Computed values

1. hexagonal SnGa5SrBa4 [P-6m2]: r2SCAN K_0 34 GPa
2. monoclinic Np2CaLiO8 [Cm]: r2SCAN+U formation energy per atom -2.80 eV atom⁻¹
3. orthorhombic SnTi [Pnma]: r2SCAN K_0 102 GPa
4. CaLa9Y2 [P4/mmm]: r2SCAN calculated electronic band gap 0.00 eV